Computed values

- wurtzite GaN, point defect Na$_{Ga}$, net spin 3 μB at charge +1 and 2 μB at charge 0: HISS (remark: the spin is unsure) total mass-weighted distortion ΔQ (+1/0) 1.91 amu^½ Å, largest single-atom relaxation between charge states +1 and 0 0.13 Å
- 4H-SiC, point defect Be$_{C}$, on the quasi-cubic site of C, net spin 0 μB at charge +4 and 1 μB at charge +3: r2SCAN (remark: it has rearranged away from the named sites; an unsure charge correction) total mass-weighted distortion ΔQ (+4/+3) 1.43 amu^½ Å, largest single-atom relaxation between charge states +4 and +3 0.16 Å
- monoclinic HfO$_{2}$ (P2$_{1}$/c, no. 14), point defect P$_{Hf}$, net spin 0 μB at charge +1 and 1 μB at charge 0, in a metastable form at charge 0: r2SCAN (remark: one charge is never the lowest (negative U)) total mass-weighted distortion ΔQ (+1/0) 3.31 amu^½ Å, largest single-atom relaxation between charge states +1 and 0 0.18 Å
- alpha-quartz SiO$_{2}$, As$_{Si}$-H$_{i}$ associate, net spin 0 μB at charge +2 and 1 μB at charge +1: DD-r2SCAN (remark: it has rearranged away from the named sites; one charge is never the lowest (negative U); the pair isn't bound at some charges) total mass-weighted distortion ΔQ (+2/+1) 5.67 amu^½ Å, largest single-atom relaxation between charge states +2 and +1 0.84 Å
- hexagonal La$_{2}$O$_{3}$, point defect Mn$_{La}$, net spin 4 μB at charge 0 and 5 μB at charge -1: DD-r2SCAN total mass-weighted distortion ΔQ (0/-1) 8.82 amu^½ Å, largest single-atom relaxation between charge states 0 and -1 0.81 Å
- Si-I, Au$_{Si}$-H$_{i}$ associate, net spin 2 μB at charge 0 and 1 μB at charge -1: r2SCAN (remark: the spin is unsure) total mass-weighted distortion ΔQ (0/-1) 3.52 amu^½ Å, largest single-atom relaxation between charge states 0 and -1 0.72 Å
- missing N atom near the interface of a Si$_{2}$N$_{2}$O film on Si(001), 1.7 Å into the amorphous Si2N2O from interface 2, at a site bonded to 3 Si: HSE06 (remark: one site in one model; this method missed its lab check; includes rebonding) mass-weighted distortion ΔQ (0/-1) 9.1 amu^½ Å
- non-bridging O bonded to one Si near the a-SiO$_{2}$/1L MoS$_{2}$ interface, 0.5 Å into the amorphous SiO2 from interface 1: HSE06+D3(BJ) (remark: one site in one model; includes a wider rearrangement of the stack; not converged with the cell's size; this method missed its lab check; includes rebonding) mass-weighted distortion ΔQ (+1/-1) 61.6 amu^½ Å
- beta-Si$_{3}$N$_{4}$, point defect Au$_{i}$, net spin 1 μB at charge 0 and 0 μB at charge -1: HSE06 total mass-weighted distortion ΔQ (0/-1) 1.26 amu^½ Å, largest single-atom relaxation between charge states 0 and -1 0.11 Å
- InGaZnO$_{4}$ (P2/m, no. 10), point defect Au$_{Ga}$, with its cations ordered, net spin 1 μB at charge +1 and 0 μB at charge 0: HISS total mass-weighted distortion ΔQ (+1/0) 2.78 amu^½ Å, largest single-atom relaxation between charge states +1 and 0 0.16 Å
- Si2N2O (Cmc21), Sn on Si's site, net spin 1 μB at charge -1 and 0 μB at charge -2: DD-r2SCAN (remark: one charge is never the lowest (negative U)) total mass-weighted distortion ΔQ (-1/-2) 5.29 amu^½ Å, largest single-atom relaxation between charge states -1 and -2 0.80 Å
- zinc-blende SiGe (F-43m), B on Si's site next to a vacancy of Ge, an ordered alloy, net spin 0 μB at charge -1 and 1 μB at charge -2: HISS (remark: the same atoms are lower as another defect; the spin is unsure; the pair isn't bound at some charges) total mass-weighted distortion ΔQ (-1/-2) 5.02 amu^½ Å, largest single-atom relaxation between charge states -1 and -2 0.47 Å
- zinc-blende InP (F-43m), interstitial H, net spin 1 μB at charge 0 and 0 μB at charge -1, in a metastable form at charge 0: DD-r2SCAN (remark: one charge is never the lowest (negative U)) total mass-weighted distortion ΔQ (0/-1) 5.35 amu^½ Å, largest single-atom relaxation between charge states 0 and -1 0.39 Å
- near-interface O vacancy in SiO$_{2}$/4H-SiC(1$\bar{1}$00), 0.3 Å into the amorphous SiO2 from interface 2, at a site bonded to 2 Si: HSE06 (remark: one site in one model; this method missed its lab check; includes rebonding) mass-weighted distortion ΔQ (+2/0) 10.3 amu^½ Å
- oxygen vacancy near the a-HfO$_{2}$/a-In$_{3}$GaZn$_{2}$O$_{8}$ interface, 0.1 Å into the amorphous HfO2 from interface 1, at a site bonded to 2 Hf + 1 Zn: HSE06 (remark: one site in one model; one charge is only metastable; not converged with the cell's size; a lower structure may be missing; this method missed its lab check; includes rebonding) mass-weighted distortion ΔQ (+2/0) 15.2 amu^½ Å
- oxygen vacancy near the a-Al$_{2}$O$_{3}$/a-SiO$_{2}$ interface, 4.7 Å into the amorphous SiO2 from interface 1, at a site bonded to 2 Si: HSE06 (remark: one site in one model; a metastable level; a lower state of another sort isn't counted; this method missed its lab check; includes rebonding) mass-weighted distortion ΔQ (+2/+1) 15.5 amu^½ Å
- an O vacancy near the interface of amorphous SiO2 on amorphous InGaZnO4 (model 2), 3.2 Å into the amorphous InGaZnO4 from interface 1, at a site bonded to 2 Ga + 1 Zn: HSE06 (remark: one site in one model; the glass itself may hold the carrier; a nearby site is lower; a lower state of another sort isn't counted; not converged with the cell's size; a lower structure may be missing; this method missed its lab check; includes rebonding) mass-weighted distortion ΔQ (+2/0) 29.2 amu^½ Å
- cubic In$_{2}$O$_{3}$, point defect V$_{In}$, on the In site with 6 O neighbours at a mean 2.19 Å, net spin 2 μB at charge +1 and 1 μB at charge 0: DD-r2SCAN (remark: the same atoms are lower as another defect) total mass-weighted distortion ΔQ (+1/0) 3.02 amu^½ Å, largest single-atom relaxation between charge states +1 and 0 0.17 Å
- wurtzite AlN (P63mc), C on N's site, net spin 0 μB at charge +3 and 1 μB at charge +2: HSE06 (remark: one charge is never the lowest (negative U); the spin is unsure) total mass-weighted distortion ΔQ (+3/+2) 2.28 amu^½ Å, largest single-atom relaxation between charge states +3 and +2 0.33 Å
- H_i near the a-HfO$_{2}$/a-SiO$_{2}$ interface, 0.4 Å into the amorphous SiO2 from interface 2, bonded to 1 O at charge +1, bonded to 1 Si at charge -1: HSE06 (remark: one site in one model; not converged with the cell's size; its depth differs with its charge; this method missed its lab check; includes rebonding) mass-weighted distortion ΔQ (+1/-1) 12.2 amu^½ Å
- C (Fd$\bar{3}$m, no. 227), point defect Hf$_{C}$, net spin 1 μB at charge +1 and 0 μB at charge 0: r2SCAN total mass-weighted distortion ΔQ (+1/0) 1.57 amu^½ Å, largest single-atom relaxation between charge states +1 and 0 0.11 Å
- corundum (Al$_{2}$O$_{3}$), point defect Sb$_{Al}$, net spin 0 μB at charge +2 and 1 μB at charge +1: DD-r2SCAN (remark: one charge is never the lowest (negative U)) total mass-weighted distortion ΔQ (+2/+1) 2.32 amu^½ Å, largest single-atom relaxation between charge states +2 and +1 0.20 Å
- monoclinic ZrO2 (P21/c), S on O's site, on the O site with 3 Zr neighbours at a mean 2.09 Å, net spin 0 μB at charge 0 and 1 μB at charge -1: HISS total mass-weighted distortion ΔQ (0/-1) 1.75 amu^½ Å, largest single-atom relaxation between charge states 0 and -1 0.18 Å
- monoclinic Ga$_{2}$O$_{3}$, point defect V$_{Ga}$, on the Ga site with 4 O neighbours at a mean 1.84 Å, net spin 2 μB at charge -1 and 1 μB at charge -2, in a metastable form at charge -2: HISS (remark: one charge is never the lowest (negative U)) total mass-weighted distortion ΔQ (-1/-2) 2.62 amu^½ Å, largest single-atom relaxation between charge states -1 and -2 0.21 Å